According to PET-MAD-S 1.6 (machine-learned potential), an Ag_Cd center in cadmium tin phosphide in R3m (1 in 7) has a substitutional energy of 1.06 eV.